First-principles data

the aqueous cleavage of the Sc-O bond of Sc(OH)2(H2O)-OSi(OH)3 (a cluster model of a silicate of Sc) by acid hydrolysis with H3O⁺, 3 further explicit waters, etchant at 1 mol/L, hydrolysis by PBE0-D3(BJ)/SMD//B3LYP-D4 (remark: this method missed its lab check; the change with temperature is unreliable; the metal has fewer neighbors than in many solids, so may react far more easily than its film; the metal may hold too few waters; ωB97M-V's barriers on metals are below measured ones; forms with a further bridge, which can be much lower, were left out) → log10 of the per-bond transition state theory rate in s⁻¹ at 80 °C in 1 M etchant 5.5, log10 of the per-bond transition state theory rate in s⁻¹ at 160 °C in 1 M etchant 6.7
reaction MoH2Cp2* → MoH2(cyclo[CCHCHCHCH])(Cp)* + H* on Mo(110) by r2SCAN+rVV10//rev-vdW-DF2 (remark: this method puts whole depositions too far uphill; an adsorbate's ring lies on the surface, and has nearly left its metal) → energy change of the surface reaction, each species adsorbed on its own -0.84 eV